Computed values

formula & case & theory & remark & relative energy of the most stable bound configuration found, referenced to the separated reactants [eV] & reaction energy from the most strongly bound state found to the separated products [eV] \\
\hline
α-AlF3(11-20) & ligand transfer F* + HI → I* + HF, which hands I to a top Al atom (originally bonded to 5 F), 1.39 nm² cell & rev-vdW-DF2//r²SCAN+rVV10 & not checked against measurements & -0.80 & 1.18 \\